Computed values

According to r2SCAN, cubic MgYNiCu [F-43m, #216] has a cell parameter a of 6.528 angstrom.
At the r2SCAN level, the point defect Cd_{Al} in tetragonal MoCuAl4 [I4/mmm, #139] (site fraction 1/16) shows a D(E) averaged from about 0.4 eV below to about 0.4 eV above E_F of 0.158 states/eV per atom.